Re2Os7Pt [P-6m2] | r2SCAN | shear modulus: 229 GPa | modulus of elasticity: 578 GPa